{"formula": "amorphous HfAl2O5", "case": "reaction Al-O + H2O → Al-OH + H-O of one molecule with one Al-O bond, at one 1.75 Å bond picked as typical, with the attacked Al bonded to 4 O, and the leaving O to 1 Al and 2 Hf at angles of 96° and 126° to the bond, in the product", "xc": "r²SCAN+rVV10", "remark": "a learned potential made the glass; other bonds change too; the attacked bond doesn't fully break", "Bader charge on Al at the site of attack [e]": 2.51, "Bader charge of the leaving oxygen [e]": -1.43, "Bader charge on the O atom of the molecule [e]": -1.36, "Bader effective charge of the H atom that undergoes transfer [e]": 0.66}
{"formula": "amorphous Al2O3", "case": "reaction Al-O + NH3 → Al-NH2 + H-O of one molecule with one Al-O bond, at one 1.77 Å bond picked as typical, with the attacked Al bonded to 4 O, and the leaving O to 3 Al at angles of 115° and 118° to the bond, before the molecule comes", "xc": "r²SCAN+rVV10", "remark": "a learned potential made the glass", "Bader charge on Al at the site of attack [e]": 2.49, "Bader charge of the leaving oxygen [e]": -1.66}
{"formula": "a-AlN", "case": "reaction Al-N + H2O → Al-OH + H-N of one molecule with one Al-N bond, at one 2.04 Å bond picked for a low transition state, with the attacked Al bonded to 4 N, and the leaving N to 4 Al at angles of 87°, 114° and 116° to the bond, in the product", "xc": "r²SCAN+rVV10", "remark": "a learned potential made the glass; other bonds change too", "Bader charge on Al at the site of attack [e]": 2.40, "Bader charge of the leaving nitrogen [e]": -2.00, "Bader charge on the O atom of the molecule [e]": -1.52, "Bader effective charge of the H atom that undergoes transfer [e]": 0.35}
{"formula": "amorphous Zr2Al2O7", "case": "reaction Al-O + HF → Al-F + H-O of one molecule with one Al-O bond, at one 1.76 Å bond picked for a low product, with the attacked Al bonded to 4 O, and the leaving O to 3 Al at angles of 116° and 141° to the bond, before the molecule comes", "xc": "r²SCAN+rVV10", "remark": "a learned potential made the glass", "Bader charge on Al at the site of attack [e]": 2.48, "Bader charge of the leaving oxygen [e]": -1.66}